HSE06 gives PdNi₅ (space group #164) a DOS within ~0.4 eV of E_F of 0.341 states/eV per atom, a spin polarization near the Fermi level of -30.01 % and a largest single-site spin moment (m_max) of 1.111 μ_B.
r²SCAN predicts that BaGe2 (space group P6/mmm) (remark: doubtful) has a DOS within ~0.4 eV of E_F of 0.514 states/eV per atom.
SG4 predicts that Ca₂Zn₆Si₃ (space group #157) has a DOS within ~0.4 eV of E_F of 0.237 states/eV per atom.
vdW-DF gives SrLaPd₂As₂ (space group #44) a DOS within ~0.4 eV of E_F of 0.365 states/eV per atom.
HSE06 predicts that a neutral Al vacancy in Zr2Pt2GaAl (space group P-6m2) (36-atom cell) has a DOS within ~0.4 eV of E_F of 0.546 states/eV per atom.
HSE06 predicts that Co₃CuAu₅In₆ (space group #157) (middle pair) has a DOS within ~0.4 eV of E_F of 0.237 states/eV per atom, a spin polarization near the Fermi level of -20.24 % and a largest single-site spin moment (m_max) of 2.021 μ_B.
MS-B86bl gives substitutional platinum on the vanadium site (Pt(V)) in alpha-Sr₂VO₄ (space group #139) (1 in 5) a DOS within ~0.4 eV of E_F of 0.169 states/eV per atom, a spin polarization near the Fermi level of 99.28 %, a net magnetic moment of the simulation cell (spin only) of 4 μ_B and a largest single-site spin moment (m_max) of 0.977 μ_B.
GGA-PBEsol gives a neutral Cr-on-Ti antisite (site 1 of 2) in Ti3CrN4 (space group Pmmm) (32-atom cell) a DOS within ~0.4 eV of E_F of 0.461 states/eV per atom, a spin polarization near the Fermi level of 5.25 %, a net magnetic moment of the simulation cell (spin only) of 9.636 μ_B and a largest single-site spin moment (m_max) of 1.925 μ_B.
r2SCAN+D3(BJ)-ATM predicts that HfNbCN (space group #99) has a DOS within ~0.4 eV of E_F of 0.334 states/eV per atom.
r2SCAN+SOC gives substitutional iridium on the rhodium site (Ir(Rh)) (next to 4 Mg and 4 Y) in MgY₂Rh₃ (space group #164) (1 in 18) a DOS within ~0.4 eV of E_F of 0.344 states/eV per atom.
HSE06 predicts that La₂Pt₈NiPd (space group #187) has a DOS within ~0.4 eV of E_F of 0.547 states/eV per atom, a Voigt–Reuss–Hill shear modulus of 74.59 GPa, an E_VRH of 197.2 GPa, a highest Gamma-point phonon wavenumber of the calculated cell of 267.2 cm⁻¹, a ν_H of 0.322 and an isotropic aggregate V_P of 4.303 km/s.
r2SCAN+D3(BJ) predicts that substitutional calcium on the tantalum site (Ca(Ta)) in 2H-TaSe₂ (1 in 8) has a DOS within ~0.4 eV of E_F of 0.540 states/eV per atom.
r2SCAN+SOC predicts that In₂NAs (space group #26) has a DOS within ~0.4 eV of E_F of 0.068 states/eV per atom.
vdW-DF2 predicts that MgSc2Pd3 (space group P4/mmm) has a DOS within ~0.4 eV of E_F of 0.596 states/eV per atom.
GGA-PBEsol predicts that a neutral Al vacancy (site 2 of 2) in Sr3LaTaAl3O12 (space group Amm2) (40-atom cell) has a DOS within ~0.4 eV of E_F of 0.661 states/eV per atom.
GGA-PBEsol gives Ti₃VAl₂C₂ (space group #164) a DOS within ~0.4 eV of E_F of 0.451 states/eV per atom, a Voigt–Reuss–Hill shear modulus of 119.3 GPa, an E_VRH of 283.9 GPa, a second-order elastic constant C11 of 307.7 GPa, a second-order elastic constant C12 of 64.24 GPa and a second-order elastic constant C13 of 86.23 GPa.
optB88-vdW predicts that substitutional tantalum on the niobium site (Ta(Nb)) in Nb₃S₄ (space group #176) (1 in 12) has a DOS within ~0.4 eV of E_F of 0.445 states/eV per atom.
HSE06 predicts that Sc4Rh2AuCu (space group R-3m) has a DOS within ~0.4 eV of E_F of 0.457 states/eV per atom.
r²SCAN gives La₂IrAu₃Al₄ (space group #115) a DOS within ~0.4 eV of E_F of 0.533 states/eV per atom.
r2SCAN+rVV10 gives substitutional cadmium on the palladium site (Cd(Pd)) (next to 12 Pd) in TiPd₇ (space group #12) (1 in 28) a DOS within ~0.4 eV of E_F of 0.744 states/eV per atom.
r²SCAN predicts that In₃GaBi₄ (space group #215) has a DOS within ~0.4 eV of E_F of 0.419 states/eV per atom.
r²SCAN predicts that a neutral missing palladium atom (v(Pd)) (4-fold site) in Sr₂PtPd₃Ga₄ (space group #115) (30-atom cell) has a DOS within ~0.4 eV of E_F of 0.460 states/eV per atom.
HSE06 gives Hg substituting for Al in La2Ni4AlP3 (space group P-4m2) (1 in 4) a DOS within ~0.4 eV of E_F of 0.367 states/eV per atom.
HSE06 gives Fe substituting for Ru in BaRuO3 (space group P63mc) (16.7% Fe) (remark: doubtful: the cells may be in different spin or electronic states, so their differences needn't come from the stated change) a DOS within ~0.4 eV of E_F of 0.009 states/eV per atom.
HSE06 predicts that the neutral nitrogen interstitial (Nᵢ) in Ag₄Cu (space group #12) (30-atom cell) has a DOS within ~0.4 eV of E_F of 0.215 states/eV per atom.
optB88-vdW gives substitutional lithium on the palladium site (Li(Pd)) in kotulskite (PdTe) (space group #194) (1 in 16) a DOS within ~0.4 eV of E_F of 0.525 states/eV per atom.
SOGGA gives a neutral missing yttrium atom (v(Y)) (next to 3 Sb and 3 Te) in Y₈Sb₃PTe₄ (space group #166) (32-atom cell) a DOS within ~0.4 eV of E_F of 0.342 states/eV per atom.
LDA predicts that Au substituting for Pd (next to 3 Pb and 6 Yb) in YbPdPb (space group P-62m) (11.1% Au) has a DOS within ~0.4 eV of E_F of 0.498 states/eV per atom.
HSE06 predicts that Bi substituting for Te in AgCu2SbTe4 (space group I-42m) (1 in 20) has a DOS within ~0.4 eV of E_F of 0.181 states/eV per atom.
r2SCAN+D3(BJ) gives VGe₂ (space group #139) a DOS within ~0.4 eV of E_F of 0.437 states/eV per atom.
r2SCAN-L predicts that substitutional tantalum on the tungsten site (Ta(W)) in NbWTe₄ (space group #164) (1 in 6) has a DOS within ~0.4 eV of E_F of 0.575 states/eV per atom.
HSE06 predicts that a neutral In interstitial in CuIn2Bi2 (space group C2/c) (30-atom cell) has a DOS within ~0.4 eV of E_F of 0.343 states/eV per atom.